r2SCAN gives an O vacancy with added 2 F near the interface of amorphous SiO2 on amorphous InGaZnO4 (model 2) (0.5 Å into the amorphous InGaZnO4 from interface 1) (remark: one site in one model; includes a wider rearrangement of the stack; a lower structure may be missing; not checked against measurements) a binding energy of 2 F relative to free atoms (positive = bound), with the Fermi level at the valence band maximum of amorphous InGaZnO$_4$ of 7.28 eV, an energy required to remove 2 F as free atoms, with E$_F$ at the mid-gap of amorphous InGaZnO$_4$ of 8.79 eV and an energy required to remove 2 F as free atoms, with E$_F$ at the CBM of amorphous InGaZnO$_4$ of 10.30 eV.